Calculations on strontium fluoride iodide (SrIF) [P4/nmm] with G0W0 with spin-orbit coupling yield a computed band gap of 6.47 eV.
With PBE, we obtain for CsCl-type LiAg [Pm-3m] a computed band gap of 0.00 eV.